Calculations on monoclinic Cu4CoNiSn2 in C2/m, monoclinic (2 + 2 superlattice) with PBEsol (remark: doubtful) yield a largest local magnetic moment (spin contribution) of 0.336 μB.
Calculations on an atomically thin sheet of VPO3 (two layers, turned 180°, O over O) with PBE (remark: doubtful: the run may have ended in a false, metastable or unconverged electronic or spin state) yield a largest local magnetic moment (spin contribution) of 1.157 μB.
With r2SCAN, we obtain for orthorhombic HfVO4 in Cmmm, orthorhombic (1 + 1 superlattice) a largest local magnetic moment (spin contribution) of 1.021 μB.
With r2SCAN, we obtain for rhombohedral Bi2AlRuO6 in R3, rhombohedral (1 + 1 superlattice) a largest local magnetic moment (spin contribution) of 0.763 μB.
Calculations on tetragonal VS2 in I-42d, tetragonal with TPSS yield a largest local magnetic moment (spin contribution) of 1.142 μB.
With r2SCAN, we obtain for Cu2CoSn in Cmcm (remark: doubtful) a largest local magnetic moment (spin contribution) of 1.555 μB.
With r2SCAN, we obtain for an atomically thin sheet of CoCl2 (two layers, turned 180°, Cl over a deeper Cl) a largest local magnetic moment (spin contribution) of 2.555 μB.
With LDA (VWN)+U, we obtain for an atomically thin sheet of NiClBr a largest local magnetic moment (spin contribution) of 1.666 μB.